Calculated properties

Task: estimate the DFT (r2SCAN) result for C-doped Si₃Ge (P-4m2, 2.08% of Ge sites substituted, 2.5×10²⁰ cm⁻³) (ordered alloy, periodic dopants in charge state q = 0, undoped lattice parameters from r2SCAN, w/o SOC) (remark: not checked against measurements).
Answer: shift of the valence band edge on doping (aligned at the host's cores) -0.004 eV, spectral weight kept by the valence band edge 98 %, share of the valence band edge on C 0.4 %, shift of the conduction band edge on doping (aligned at the host's cores) 0.001 eV, spectral weight kept by the conduction band edge 98 % and share of the conduction band edge on C 0.5 %

Q: What does HSE06 on r²SCAN geometries give for an extra Al atom in hydrogenated amorphous silicon carbonitride (SiCN:H) with 21% H (charge +1, Fermi level at mid-gap, mean over cells' lowest sites) (remark: not checked against measurements; the glass is a bond-switching model; the guest binds to a flaw of the glass in some cells; the glass settled further in some cells)?
A: The solution energy (against a free Al atom) is -5.17 eV.